{"formula": "trigonal Te", "sg": "P3_121", "case": "substitutional Ge", "xc": "hybrid DFT (HSE06)", "r_min(Ge–Te), charge state q = -1 [angstrom]": 2.72, "off-centre displacement of the Ge atom at charge -1 [angstrom]": 0.12, "r_min(Ge–Te), charge state q = -2 [angstrom]": 2.75, "off-centre displacement of the Ge atom at charge -2 [angstrom]": 0.16}